DFT results

Task: estimate the r2SCAN+rVV10 result for chalcopyrite CaGeN2 (001)/orthorhombic SiS2 (010).
Answer: work of separation 0.360 J/m², shortest distance across 2.98 Å and interface dipole 0.0719 eV

Task: estimate the r2SCAN+rVV10 result for Pnma Sr3GeO(010) on P2/c ScTaO4(010).
Answer: work of separation 1.30 J/m², shortest distance across 1.96 Å and interface dipole -0.873 eV